First-principles data

We ran ωB97M-V//PBE0-D3(BJ) on the gas-phase reaction WCl5(OMe2) → WCl5 + Me2O (remark: this method missed its lab check; spin-orbit coupling is treated only roughly) and found that its ΔGr at 500 K and 1 bar is -3 kJ mol⁻¹ and its ΔGr at 700 K and 1 bar is -34 kJ mol⁻¹.